First-principles data

rhombohedral Ti₂NbTa₂C₅ [R3m] by DFT (PBEsol) -> calculated band gap 0.00 eV
2H-PbI₂ [P3̄m1], ε_biax = -0.75% in the (0001) plane by GW (G0W0 from LDA) -> calculated band gap 3.12 eV [measured: unstrained PbI2 (hexagonal, P-3m1): band gap = 2.3 eV (300 K, direct)]
orthorhombic ordered AlP₀.₈As₀.₂ [Imm2], ε_[100] = -1%, uniaxial by HSE06@PBE -> calculated band gap 2.01 eV
SnCuO2 [P4mm] by optB88-vdW -> calculated band gap 0.00 eV
orthorhombic ScTaO₄ [Cmmm] by WC -> calculated band gap 2.58 eV
rhombohedral ordered Cd₀.₂Zn₀.₈S₀.₈Te₀.₂ [R3m], ε_biax = +1% in the (0001) plane by DFT (PBE) -> calculated band gap 0.16 eV
trigonal InGa₂BN₄ [P3m1], under an applied pressure of 8 GPa by GW (G0W0 from PBEsol) -> calculated band gap 1.92 eV
CaTi4P6O24 [R-3], +2.25% uniaxial strain along [0001], other dimensions held by PW91 -> calculated band gap 2.82 eV